Calculations on a (001) slab of tellurium dioxide in P43212, #96 (thickness t = 9.3 Å) with HSE06 yield an electron affinity χ of 2.4 eV.